Calculated properties

| formula | symmetry | system | functional | remark | result |
|---|---|---|---|---|---|
| μ-Ni6Ta7 (01-12) surface | - | spin-paired calculation | r2SCAN meta-GGA | - | surface energy γ 2.84 J m-2 |
| B2C6Ca (010) surface | Fmm2 | - | r2SCAN meta-GGA | - | WF 2.46 eV |
| BaCaO6Ti2 | Amm2 | - | HSE06 hybrid DFT | - | calculated band gap E_g 3.78 eV |
| Zn3BeTe4 | I-42m | temperature: 900, bands: hse06, carriers: electrons, doping: 19 | perturbation theory (r2SCAN) | - | AMSET input high-frequency relative permittivity 7.6 |
| Ag2F6GaNa (011) surface | P21/c | - | r2SCAN meta-GGA | - | surface energy γ 0.51 J m-2 |
| laurite (RuS2) | - | - | HSE06 with spin-orbit coupling where it matters, averaged at 300 K, over all directions | - | average hole effective mass (HSE06) 2.337 mₑ |
| Sc4GeS2 | I4/mmm | - | r2SCAN meta-GGA | - | density 3.65 g/cm3; formation energy with respect to competing phases 132 meV/atom; cohesive energy E_c 5.13 eV atom⁻¹; total DOS at the Fermi energy 0.53 per eV per atom |
| CdIn4SSb4 | R3m | temperature: 300 | Boltzmann equation in PET-MAD, on a structure that the potential relaxed and DFT didn't | without scattering by electrons | BTE-calculated LTC along the b axis at 300 K using a machine-learning force field (MLFF) 4.06 W/m-K; c-axis phonon thermal conductivity κ_ph at T = 300 K (Boltzmann transport equation, MLFF) 4.11 W/m-K |